α-cristobalite SiO2(101) with 4.9 single silanols per nm², band of the O-H stretch of hydrogen-bonded OH bonded to Ta (one mode per cell) at the reacting site before the step Ta-O-H* + HfCl4 → Ta-O-HfCl3* + HCl (earlier: TaCl5 binds at O-H and loses Cl as HCl, then H2O replaces the grafted group's Cl with OH, releasing HCl (four times)), 1.6 nm² cell
functional: rev-vdW-DF2
remark: not checked against measurements
IIR per cell (E ⊥ surface): 190 km/mol